Computed values

1. an SnS-type monolayer of SnTe, at -1% biaxial strain, in a form that is relaxed from a start with the two planes slid opposite ways, and the metals close together between the chalcogens, on the polar form's lattice: DFT (PBEsol) (remark: not checked against measurements; it has no polar well) E − E_polar 235.42 meV per 4-atom cell
2. baddeleyite-type HfO2, C at the O position neighboring La at the Hf position, on the O site with 4 Hf neighbours at a mean 2.20 Å, net spin 0 μB at charge -1 and 1 μB at charge -2, in a metastable form at charge -2: HSE06 hybrid DFT (1-/2-) defect level above the top of the valence band 3.94 eV, (1-/2-) defect level below the bottom of the conduction band 1.78 eV
3. GaN, In at the Ga position neighboring Li at the Ga position, charge -2, Cs symmetry, local vibrational mode: the 3rd highest of 9, mostly of atoms other than the defect's Li: HSE06 at r2SCAN's lattice (remark: may lie within the host's longitudinal optical band) harmonic vibrational frequency 753 cm^-1
4. Si, Au on a lattice site neighboring the Li interstitial, charge +1, spin 3/2, about C3v symmetry, nucleus: Si with 3 Si at 2.34 Å and 1 Au at 2.42 Å, 2.42 Å from the atom with the most spin: PBEsol on HSE06 geometries (remark: the ground state is unsure; the isotropic part lacks core polarization) isotropic hyperfine interaction with the ²⁹Si nucleus -8.42 MHz, anisotropic part b of the silicon-29 hyperfine interaction (where A∥ = a + 2b) -7.17 MHz
5. F-terminated bixbyite In2O3(111) (3.4 F nm⁻²), ligand transfer F* + SOCl2 → Cl* + SOFCl, which hands Cl to a top In atom (originally bonded to 3 O and 3 F), 1.78 nm² cell: r2SCAN+rVV10 (remark: the reagent may bind far more strongly at the surface's O) ΔE_ZPE for the barrier measured from the adsorbed state 0.00 eV, zero-point energy change upon adsorption prior to reaction 0.03 eV
6. amorphous oxide of In and Ga in the atomic ratio 3:1, In atom (bonded to 5 O at 2.08 to 2.17 Å), defect-free, quenched sample 5: r2SCAN with semicore states (remark: such values missed their lab check, which had only other elements; a learned potential made the glass) quadrupole coupling constant C_Q of ¹¹⁵In 154 MHz
7. a single Ir adatom at a close-packed step of V(110): transition-state theory on PBEsol (remark: the same calculation in r2SCAN+rVV10 missed its lab check on barriers; the prefactor is assumed, and may be tenfold off) rate constant k(25 °C) per path for descent of the step by the exchange mechanism 7.2e+06 s⁻¹, rate constant k(100 °C) per path for descent of the step by the exchange mechanism 8.4e+07 s⁻¹, rate constant k(250 °C) per path for descent of the step by the exchange mechanism 1.4e+09 s⁻¹, rate constant k(400 °C) per path for descent of the step by the exchange mechanism 6.4e+09 s⁻¹
8. amorphous In-Ga-Zn-O (In:Ga:Zn = 2:3:1), O atom (neighbours Ga at 1.83 Å (which has 4 O), Ga at 1.87 Å (4 O), In at 2.20 Å (6 O); 3.54 Å from the defect) at interstitial H (charge -1; as H on metal; nearest metals Zn at 1.6 Å, Zn at 1.8 Å, In at 2.6 Å, Ga at 3.1 Å and Ga at 3.4 Å): HSE06 on r2SCAN geometries (remark: such values missed their lab check; a learned potential made the glass; usually not the lowest form at this charge; includes a lasting rearrangement of the glass) ¹⁷O quadrupolar coupling constant C_Q 4.25 MHz, quadrupole asymmetry parameter η 0.85
9. amorphous In-Ga oxide (In:Ga = 2:1), O atom (bonded to 4 In at 2.11 to 2.26 Å), defect-free, quenched sample 6: LAK on r2SCAN geometries (remark: such values missed their lab check; a learned potential made the glass) ¹⁷O quadrupolar coupling constant C_Q 1.37 MHz
10. amorphous-phase GeSe, one H2 molecule, at one cell's bottleneck, in a ring of 9 Ge and 4 Se atoms, centred 1.89 Å from the nearest atom of the undisturbed glass, closest contact H to Ge 2.56 Å: r2SCAN+rVV10 (remark: a learned potential made the glass; a lower path may be missing) hop length d over the migration barrier 3.0 Å, maximum net host-atom displacement Δr_max for the jump 0.9 Å, ΔE‡ for that one hop from the shallower to the deeper site (coarser settings) 0.09 eV, ETS − E(deeper site) for that single hop at coarser settings 0.40 eV
11. outward O diffusion at Ru(10-11), the most weakly bound atom of an adsorbed layer of 15.1 O atoms/nm² (10 per cell), with the others left on the surface, from its most stable site 2.15 to 4.3 Å deep to that up to 2.15 Å deep: BEEF-vdW + harmonic transition-state theory on rescaled rev-vdW-DF2 geometries and vibrations (remark: not checked against measurements) log10 k (k in s⁻¹) at 200 °C 3.3, log10 k (k in s⁻¹) at 300 °C 5.0, log10 k (k in s⁻¹) at 400 °C 6.3
12. amorphous In-Ga-Zn-O (In:Ga:Zn = 1:1:2), Ga atom (with a share of the trapped electrons; neighbours O at 1.89, 1.91 and 1.92 Å; nearest metal Zn at 2.45 Å; 3.36 Å from the defect) at interstitial H (charge -1; as a hydroxyl; nearest metals Zn at 2.5 Å, Zn at 2.6 Å, Ga at 2.7 Å, In at 2.9 Å and Zn at 3.0 Å): r2SCAN ΔSCF (remark: not checked against measurements; a learned potential made the glass; metals trap two of the electrons, and in HSE06 such forms are almost never as stable as charge +1; includes a lasting rearrangement of the glass; without the cell's charged background, about 0.2 eV higher per unit of positive charge) Ga 2p core-level shift (CLS) from the mean Ga binding energy in the pristine film -0.64 eV